Simulation summary

With GGA-PBEsol, we obtain for InAuNi2Sb [P3m1] a formation energy of -0.20 eV per atom.